Crystal	System	Functional	Remark	Result
Si(110):H with one Si–H bond per top-layer atom	reaction Si-H* + MoOCl4 → Si-MoOCl3* + HCl, 1.25 nm² periodic slab model	optB88-vdW//r²SCAN+rVV10	not checked against measurements	reaction energy to the adsorbed products, relative to the separated reactants 0.34 eV; net reaction energy with reactants and products at infinite separation 0.61 eV; reaction energy from the separated reactants to the separated products, with the surface annealed 0.35 eV; by-product desorption energy 0.27 eV
clean (100) surface of TiN	reaction Co(CO)3(NO) → O* + C3CoNO3* at a full inhibitor layer of butanethiol (bound by BuSH → C4H9S* + ½ H2; 5.6 per nm²), A = 1.78 nm², P = 10 Pa	transition-state theory on optB88-vdW//r²SCAN+rVV10	not checked against measurements; a higher saddle may lie on the way; an unconfirmed saddle; the inhibitors move aside, over an unknown barrier; the reference layer relaxed to a lower form; with estimated vibrations	log10 of the back-reaction rate constant in s⁻¹ at 250 °C -1.4; log10 of the reaction probability at 250 °C -28.3
bare Ru(0001)	reaction Si(OH)(OtBu)3 → C12H27O4Si* + H* (by O-H scission; Si(OH)(OtBu)3 = tris(tert-butoxy)(hydroxy)silane) at a full inhibitor layer of aniline (bound by aniline → C6H6N* + ½ H2; 1.9 per nm²), less one molecule per cell,, 1.57 nm² cell, gas at 10 Pa	transition-state theory on r²SCAN+rVV10	not checked against measurements; an unconfirmed saddle; assumes that the H is carried off; other bonds change too; with estimated vibrations	log10(net TOF / s⁻¹) at 150 °C, without competing reactions 4.2; log10(net TOF / s⁻¹) at 250 °C, without competing reactions 4.2; log10(net TOF / s⁻¹) at 350 °C, without competing reactions 4.1
bare W(110)	W(CO)6 adsorbed on a full inhibitor layer of aniline (bound by aniline → C6H6N* + ½ H2; 2.7 per nm²), less one molecule per cell,, 1.48 nm² cell, gas at 10 Pa	transition-state theory on rev-vdW-DF2//r²SCAN+rVV10	not checked against measurements; with estimated vibrations	log10 of the equilibrium fractional coverage by the intact molecule at 250 °C, ignoring reactions -11.2
α-cristobalite SiO2(101) with 4.9 Si-H per nm²	reaction HfCp(NMe2)3 → Hf(C5H5)(NMe2)2* + NMe2* (opening one of the surface's Si-O bonds; HfCp(NMe2)3 = (cyclopentadienyl)tris(dimethylamido)hafnium), 1.63 nm² cell	r²SCAN+rVV10	-	length of the new Hf-O bond in the product 1.99 Å; length of the new N-Si bond in the product 1.71 Å
bare Mo(110)	MoCl5 adsorbed on a full inhibitor layer of benzoic acid (bound by PhCOOH → C7H5O2* + ½ H2; 2.0 per nm²), 1.54 nm² cell	rev-vdW-DF2//r²SCAN+rVV10	not checked against measurements	molecular E_ads, negative for exothermic adsorption -1.95 eV
amorphous Si2N2O with 1.7 NH2, 3.4 OH and 3.4 NH per nm²	reaction N-H* + Ru(EtCp)2 → N-Ru(EtCp)* + EtCpH (Ru(EtCp)2 = bis(ethylcyclopentadienyl)ruthenium) at a full inhibitor layer of (dimethylamino)trimethylsilane (bound by SiMe3(NMe2) + H* → SiC3H9* + C2H7N; 2.5 per nm²), less one molecule per cell,, 1.18 nm² cell, gas at 10 Pa	transition-state theory on optB88-vdW//r²SCAN+rVV10	not checked against measurements; its edge-sharing tetrahedra may be unusually reactive; one patch of a glass that a learned potential made; the slab has a lower form; with estimated vibrations	log10(net TOF / s⁻¹) at 150 °C, without competing reactions -21.8; log10(net TOF / s⁻¹) at 250 °C, without competing reactions -17.7; log10(net TOF / s⁻¹) at 350 °C, without competing reactions -15.1
OH-covered wurtzite CoO(0001) (5.7 bridging OH/nm²) as a model for the native oxide on Co	reaction C2H5O* + H2 → EtOH + H* at a full inhibitor layer of ethanol (bound by EtOH + OH* → C2H5O* + H2O; 5.7 per nm²), A = 1.40 nm², P = 10 Pa	transition-state theory on optB88-vdW//r²SCAN+rVV10	r2SCAN+rVV10 missed its lab check on layers' densities and losses; includes a rearrangement of the surface; the loss may only thin the layer; the reference surface relaxed to a lower form; this method nearly closes the oxide's gap	log10(net TOF / s⁻¹) at 150 °C, without competing reactions -4.8; log10(net TOF / s⁻¹) at 250 °C, without competing reactions -2.7; log10(net TOF / s⁻¹) at 350 °C, without competing reactions -1.7; log10(net TOF / s⁻¹) at 450 °C, without competing reactions -1.0
clean amorphous Al2O3	bis(ethylbenzene)molybdenum adsorbed, A = 1.11 nm², P = 10 Pa	transition-state theory on ωB97M-V//r²SCAN+rVV10	not checked against measurements; crowded by its periodic images; includes a rearrangement of the surface; one patch of a glass that a learned potential made	log10 of the equilibrium fractional coverage by the intact molecule at 250 °C, ignoring reactions 0.0
amorphous HfO2 with 6.7 OH/nm²	reaction [C6H5FN]* + HfCl4 → Cl* + [C6H5FN]HfCl3 at a full inhibitor layer of FC6H4NH2 (bound by FC6H4NH2 + OH* → C6H5NF* + H2O; 3.3 per nm²), less one molecule per cell,, 1.19 nm² periodic slab model	r²SCAN+rVV10	not checked against measurements; from a constrained structure, not a true saddle; one patch of a glass that a learned potential made	saddle-point energy relative to the isolated reactants -1.22 eV; ETS − EIS, with the adsorbed state as initial state (IS) 1.55 eV
bare Cu(111) against SiOCH (modelled by methylated amorphous SiO2 with 2.8 Si-CH3 and 1.4 OH per nm²)	initial uptake of bis(cyclopentadienyl)dimethylhafnium with no inhibitor, partial pressure of the precursor: 10 Pa	transition-state theory on rev-vdW-DF2//r²SCAN+rVV10 (no better than guessing on published processes)	this method missed its lab check on sticking probabilities; first steps on ideal surfaces, not a film's selectivity; one patch of a glass that a learned potential made; the limits are for a further step that takes 1 s or no time; the slab may have a lower form; this approach missed its lab check on selectivity; uptake on Cu(111) may be too high	lower bound on log10 of the ratio of uptake rates, Cu(111) to SiOCH, at 150 °C -6.0; lower bound on log10 of the ratio of uptake rates, Cu(111) to SiOCH, at 250 °C -4.4; lower bound on log10 of the ratio of uptake rates, Cu(111) to SiOCH, at 350 °C -3.3; log10(uptake rate on Cu(111) / uptake rate on SiOCH) at 150 °C, upper limit -2.3; log10(uptake rate on Cu(111) / uptake rate on SiOCH) at 250 °C, upper limit -1.6; log10(uptake rate on Cu(111) / uptake rate on SiOCH) at 350 °C, upper limit -1.2
hexagonal-phase La2O3(0001) hydroxylated to 10.0 OH groups/nm²	reaction O-H* + MoO2Cl2 → O-MoOCl2(OH)*, 1.20 nm² periodic slab model	rev-vdW-DF2//r²SCAN+rVV10	not checked against measurements; other bonds change too; the slab has a lower form; the surface has many forms, and lower ones may exist	reaction energy to the adsorbed products, relative to the separated reactants -2.01 eV